Simulation summary

thermal ALD of HfSi on Si-terminated HfSi(210) (axes b < c < a) from Hf(CH3O)(MeCp)2(CH3), then SiH2I2, doses: 10 Pa for 2 s then 100 Pa for 10 s, with 5 s purges | a mean-field microkinetic model on r2SCAN+rVV10//rev-vdW-DF2 (worse than guessing on published processes) (remark: this model missed its lab check; the model has no sink for the precursor's carbon, so any that stays limits growth; no growth of HfSi, with solid C favoured; that may be false, as this functional puts deposition too far uphill) | net per-cycle Hf growth at 100 °C: 0.00 atoms/nm² | net per-cycle Si growth at 100 °C: 0.00 atoms/nm²
thermal atomic layer deposition of HfN from HfI4 followed by (CH3)3CNH2 on the mixed Hf/N-terminated HfN(100) surface, doses: 10 Pa for 2 s then 100 Pa for 10 s, with 5 s purges | a mean-field microkinetic model on RPBE//rev-vdW-DF2 (worse than guessing on published processes) (remark: this model missed its lab check; the model lacks some of a nitride's states, so a lack of growth may be false; no growth of HfN; that may be false, as this functional puts deposition too far uphill) | net per-cycle Hf growth at 100 °C: 0.00 atoms/nm² | net per-cycle N growth at 100 °C: 0.00 atoms/nm² | net per-cycle Hf growth at 200 °C: 0.00 atoms/nm² | net per-cycle N growth at 200 °C: 0.00 atoms/nm² | net per-cycle Hf growth at 300 °C: 0.00 atoms/nm² | net per-cycle N growth at 300 °C: 0.00 atoms/nm²